Task: estimate the HSE06 result for Lu1 O4 Ta1 [C2/m].
Answer: smallest interatomic separation 1.819 angstrom

Q: What does optPBE-vdW give for the (11-20) facet of K1 Se2 V1 [P6_3/mmc] (slab thickness = 5.2 Å) (remark: doubtful: it includes the strain energy of another functional's geometry)?
A: The γ_surf is 0.43 J/m^2.

Q: What does r²SCAN+D3(BJ) give for a sheet of In3GaSe4 [Pm] (1 layer) (remark: doubtful)?
A: The electron affinity χ is 4.27 eV.

Task: estimate the r²SCAN+SOC result for a neutral Zn-site vacancy (site 7 of 7) in ordered Hg0.125Zn0.875Se0.125Te0.875 [Pm] (relative to the pure elements, supercell of 32 atoms) (remark: doubtful: it includes the strain energy of another functional's geometry).
Answer: formation enthalpy 2.03 eV

Q: What does vdW-DF-cx give for Ca on the Ir site in rutile IrO2 (on 1 of 8 sublattice sites) (remark: doubtful: it includes the strain energy of another functional's geometry)?
A: The substitution energy E_sub is -3.38 eV.

Q: What does optB86b-vdW give for W on the Hg site in wurtz-stannite Cu2HgSiSe4 (on 1 of 4 sublattice sites) (remark: doubtful: the moment doesn't fit the electron count, so bands are partly filled on this k-mesh)?
A: The total magnetization of the cell is 1.885 Bohr magnetons and the maximum local spin moment is 1.142 Bohr magnetons.

Task: estimate the PBEsol result for the (001) facet of Cs4 O4 Ru1 [I4/m] (slab thickness = 11.8 Å) (remark: not the ground state).
Answer: magnetic moment per atom 0.22 μB/atom

Q: What does HSE06 give for the (11-20) facet of Al3 Cu1 Ni1 [R3m] (slab thickness = 4.2 Å)?
A: The calculated band gap is 0.00 eV.

Q: What does MACE-MPA-0 (machine-learned potential) give for Zn on the Pt site in Pt1 Ru1 [P4/nmm] (on 1 of 16 sublattice sites)?
A: The substitution energy E_sub is -0.48 eV.

Q: What does rev-vdW-DF2 give for P on the Ga site in SC16 GaAs [Pa-3] (on 1 of 16 sublattice sites)?
A: The calculated energy separation between the highest filled and lowest empty states is 0.000 eV.

Q: What does HSE06 give for W on the vanadium site in Hf2 N3 V1 [P-3m1] (on 1 of 4 sublattice sites) (remark: doubtful)?
A: The substitution energy E_sub is 2.19 eV.

Q: What does SevenNet-0 (machine-learned potential) give for S substituting for F in CsSrF3 [Pm-3m] (1 in 21)?
A: The substitution energy E_sub is 5.11 eV.